DFT results

Calculations on monoclinic Cu2B2S3Se [Pc, No. 7] with r²SCAN yield a median optical transition energy E_med of 5.663 eV. With PBEsol, we obtain for monoclinic Sr5BiPO2 [Cm, No. 8] a median optical transition energy E_med of 3.392 eV and an orientationally averaged effective hole mass (harmonic average) of 0.930 m_e. With r²SCAN, we obtain for RbICl6 [R-3m] (remark: doubtful: two programs disagree under PBEsol) a median optical transition energy E_med of 4.354 eV. Calculations on rhombohedral AuRhO2 [R-3m, No. 166] (shear strain of +5.4% between the [1-100] and [0001] directions) with SCAN0 yield a median optical transition energy E_med of 6.046 eV.